{"formula": "rock-salt SiC", "xc": "PET-OMat-S (machine-learned potential)", "energy relative to the R3m structure [meV/atom]": 753.3}